DFT results

According to rev-vdW-DF2//r²SCAN+rVV10, the etch step (*Ge)(*GeH)2GeH + CF2(g) → (*Ge)(*GeH)GeH-CF2-*GeH (CF2 inserting into the Ge-Ge chain bond) on Ge(110), with one H on each top Ge atom (1.36 nm² cell) (remark: not checked against measurements) has an E_ads of the reactant (negative if bound) of -0.15 eV and a product energy relative to the separated reactants of -1.15 eV.
According to HSE06-D3(BJ)//r²SCAN+rVV10, the reaction O-Zr(NEtMe)3* + O3 → O-Zr(NEtMe)2(NMeCHMe-OOOH)* (oxidant's insertion; following O-H* + Zr(NEtMe)4 → O-Zr(NEtMe)3* + HNEtMe; the grafted Zr is bonded to one O and one OH of the surface) on α-cristobalite SiO2(101) with 4.9 single silanols per nm² (1.63 nm² cell) (remark: not checked against measurements; an electron probably moves on adsorption; its electronic state is in doubt; the surface has already gained unpaired spins) has a reactant adsorption energy (negative if bound) of -1.35 eV.
At the r²SCAN+rVV10 level, the reaction Ge2H6(g) → GeH3* + GeH3* (dissociative adsorption) at two neighbouring atoms of a step's edge (bare Si and bare Si) on otherwise H-terminated Si(001)-(2×1) with nonrebonded SB steps (4.73 nm² simulation cell) (remark: not checked against measurements) shows a reactant adsorption energy (negative if bound) of -0.39 eV and a reaction energy from separated reactants to product of -2.43 eV.
At the HSE06-D3(BJ)//r²SCAN+rVV10 level, the reaction H2O(g) + H* → OH* + H2(g) (exchange with a surface group; the molecule's H atom bonds to the surface group's H atom, and the rest of the molecule stays on the surface) at a surface In atom on otherwise bare InN(10-10) (1.61 nm² simulation cell) (remark: not checked against measurements) shows a reactant adsorption energy (negative if bound) of -0.87 eV, an energy of reaction between isolated reactants and isolated products of -0.14 eV, an energy of reaction from isolated reactants to adsorbed products, before any product desorbs of -0.25 eV and an energy cost of desorbing the gaseous product from the surface of 0.11 eV.
According to rev-vdW-DF2//r²SCAN+rVV10, the reaction OH* + H2O2 → OOH* + H2O (surface group's replacement) on monoclinic HfO2(-111) bearing 2.3 terminal OH and 2.3 bridging OH per nm² (hydroxylated) (computational cell spanning 1.31 nm^2) (remark: not checked against measurements; includes a rearrangement of the surface; the reference surface relaxed to a lower form; the surface rearranged as it relaxed) has an E_ads before reaction (negative = bound) of -1.43 eV.
At the ωB97M-V//r²SCAN+rVV10 level, the ligand transfer F* + SiCl4 → Cl* + SiFCl3, which hands Cl to a top Zr atom (originally bonded to 5 F and 3 O; already with 1 Cl in place of as many F) on fluorine-terminated m-ZrO2(-111) with a F surface density of 18.0 nm⁻² (in-plane supercell area: 1.33 nm2) (remark: not checked against measurements; the starting surface has a lower form; the surface is metastable, as it has a lower form) shows a reactant adsorption energy before reaction (negative means binding) of -0.50 eV, an energy of reaction from the isolated reactants to the adsorbed products, without desorption of 0.12 eV and a ΔE (separated reactants → separated products, most stable surface structure found) of 0.03 eV.
According to ωB97M-V//r²SCAN+rVV10, the ligand transfer F* + Hacac → acac* + HF, which hands acac to a top Ga atom (originally bonded to 5 F) on amorphous GaF3 (1.39 nm² cell) (remark: not checked against measurements; one site of one small amorphous model) has a reactant adsorption energy before reaction (negative means binding) of -1.56 eV and a ΔE (separated reactants → separated products, most stable surface structure found) of -1.04 eV.
At the r²SCAN+rVV10 level, the reaction N-Si(SiCl3)(NH2)2* + NH3 → N-Si(NH2)3* + SiHCl3 (co-reactant's ligand exchange; following N-H* + Si2Cl6 → N-Si(SiCl3)Cl2* + HCl and then N-Si(SiCl3)Cl2* + NH3 → N-Si(SiCl3)Cl(NH2)* + HCl and then N-Si(SiCl3)Cl(NH2)* + NH3 → N-Si(SiCl3)(NH2)2* + HCl; the grafted Si is bonded to one NH of the surface; SiCl3 = trichlorosilyl) on β-Si3N4(0001) terminated with 6.0 NH2 and 6.0 NH groups per nm² (computational cell spanning 1.50 nm^2) (remark: not checked against measurements) shows an E_ads before reaction (negative = bound) of -0.43 eV, an E(separated products) − E(separated reactants) of -0.35 eV, an E(adsorbed products before desorption) − E(separated reactants) of -0.97 eV and a ΔE for desorption of the volatile product of 0.62 eV.
According to ωB97M-V//r²SCAN+rVV10, the ligand transfer F* + TiCl4 → Cl* + TiFCl3, which hands Cl to the added Zr atom (originally bonded to 6 F; already with 2 Cl in place of as many F) on β-ZrF4(100) with one added ZrF4 unit (in-plane supercell area: 1.54 nm2) (remark: not checked against measurements) has a reactant adsorption energy before reaction (negative means binding) of -0.96 eV and an energy of reaction from the isolated reactants to the adsorbed products, without desorption of -0.31 eV.
According to RPBE//r²SCAN+rVV10, the reaction O-H* + ZnEt2 → O-ZnEt* + C2H6 (first ligand exchange) on hydroxylated hexagonal La2O3(0001), with 10.0 OH per nm² (1.20 nm² cell) (remark: not checked against measurements) has a reactant adsorption energy (negative if bound) of 0.47 eV, an energy of reaction between isolated reactants and isolated products of -0.97 eV, an energy of reaction from isolated reactants to adsorbed products, before any product desorbs of -0.72 eV and an energy cost of desorbing the gaseous product from the surface of -0.25 eV.
According to HSE06-D3(BJ)//r²SCAN+rVV10, the etch step (*C)3SiH + H2O2(g) → (*C)2SiH(OH) + *C(OH) (H2O2 breaking the Si-C back bond) on 4H-SiC(0001):H (1 H per top Si) (lateral cell size: 0.98 nm²) (remark: not checked against measurements; on the hexagonally stacked one of this polytype's two terraces) has an E_ads of the reactant (negative if bound) of -0.17 eV.
At the r²SCAN+rVV10 level, the etch step *Ti + *OH + HI(g) → *Ti-I + H2O(g) (HI turning OH into H2O) on hydroxylated anatase-phase TiO2(001) at a terminal OH density of 4.7 nm⁻² (in-plane supercell area: 1.28 nm2) (remark: not checked against measurements) shows a reactant adsorption energy before reaction (negative means binding) of -0.38 eV, an E_rxn, isolated reactants to isolated products of 1.00 eV, a ΔE (separated reactants → separated products, best site) of 0.05 eV and an energy of reaction from the isolated reactants to the adsorbed products, without desorption of -0.76 eV.
According to rev-vdW-DF2//r²SCAN+rVV10, the reaction O-H* + Ti(NMe2)4 → O-Ti(NMe2)3* + HNMe2 (first ligand exchange) on AlN(10-10) with full OH coverage of the surface Al sites and full H coverage of the surface N sites (one per site) (0.93 nm² simulation cell) (remark: not checked against measurements) has a reactant adsorption energy (negative if bound) of -0.82 eV.
At the rev-vdW-DF2//r²SCAN+rVV10 level, the etch step (*O)SiF3 + H2O(g) → *OH + SiF3(OH)(g) (H2O breaking the last Si-O back bond; once the site has reacted with 2 HF; the site also has a dative bond to *NH2) on amorphous Si2N2O with 1.7 NH2, 3.4 OH and 3.4 NH per nm² (at the Si that starts bonded to F at 1.64, F at 1.64, F at 1.67, N at 1.74 and O at 1.77 Å, whose 1.77 Å bond breaks, 1.18 nm² cell) (remark: not checked against measurements; one patch of a glass that a learned potential made; one site of one small amorphous model; the reference surface relaxed to a lower form; the surface is metastable, as it has a lower form) shows an E_ads of the reactant (negative if bound) of -0.52 eV and an overall reaction energy at the best site identified (reactants and products both separated) of -0.06 eV.
According to r²SCAN+rVV10, the etch step Br2(g) → Br (on 1 In and 1 Zn) + Br (on 1 O) (Br2 breaking its Br-Br bond) on amorphous InGaZnO4 with no adsorbates or capping groups (lateral cell size: 1.16 nm²) (remark: not checked against measurements; one patch of a glass that a learned potential made) has an E_ads of the reactant (negative if bound) of -1.48 eV.
According to r²SCAN+rVV10, the reaction SiH2(NHtBu)2 → SiH2(NHtBu)* + NHtBu* (dissociative adsorption) on bare α-Al2O3(0001) (computational cell spanning 1.37 nm^2) (remark: not checked against measurements; includes a rearrangement of the surface; that state lies past the path's highest saddle) has an E_ads before reaction (negative = bound) of -3.23 eV.